Computed values

Ge7C [P3m1]; PBE; V/N: 21.1 Å³ per atom